DFT results

## α-Al2O3, Zn_Al-Ca_Al associate, charge -1, spin 1/2, about C1 symmetry, nucleus: O with 4 Al at 1.85 to 1.98 Å, 2.58 Å from the atom with the most spin
DFT-HSE06 results
¹⁷O HFC principal value Aii (lowest in magnitude): 0.80 MHz
principal component of A(¹⁷O) with the second-largest magnitude: 0.84 MHz
¹⁷O A-tensor eigenvalue of largest magnitude: -13.8 MHz
core contribution to the ¹⁷O Fermi contact term: 3.85 MHz

## monoclinic HfO2, H_i-Zr_Hf associate, charge 0, spin 1/2, about C1 symmetry, nucleus: O with 3 Hf at 2.13 to 2.26 Å and 1 Zr at 2.17 Å, 2.17 Å from the atom with the most spin
DFT-HSE06 results
remark: this charge is never the stable one
¹⁷O HFC principal value Aii (lowest in magnitude): 5.91 MHz
principal component of A(¹⁷O) with the second-largest magnitude: 8.16 MHz
¹⁷O A-tensor eigenvalue of largest magnitude: -13.6 MHz
core contribution to the ¹⁷O Fermi contact term: 3.53 MHz

## monoclinic ZrO2 in P2_1/c, Ta_Zr center, charge 0, spin 1/2, about C1 symmetry, nucleus: O with 1 Ta at 2.12 Å and 3 Zr at 2.16 to 2.27 Å, 2.12 Å from the atom with the most spin
DFT-HSE06 results
¹⁷O HFC principal value Aii (lowest in magnitude): 3.92 MHz
principal component of A(¹⁷O) with the second-largest magnitude: -4.77 MHz
¹⁷O A-tensor eigenvalue of largest magnitude: 5.18 MHz
core contribution to the ¹⁷O Fermi contact term: 0.94 MHz

## β-Ga2O3 in C2/m, Ag on Ga's site, charge +1, spin 1/2, on the Ga site with 6 O at a mean 2.00 Å, about C1 symmetry, nucleus: O with 3 Ga at 1.87 to 2.04 Å and 1 Ag at 2.22 Å, 4.36 Å from the atom with the most spin
DFT-HSE06 results
¹⁷O HFC principal value Aii (lowest in magnitude): -21.1 MHz
principal component of A(¹⁷O) with the second-largest magnitude: -21.2 MHz
¹⁷O A-tensor eigenvalue of largest magnitude: -108 MHz
core contribution to the ¹⁷O Fermi contact term: 24.6 MHz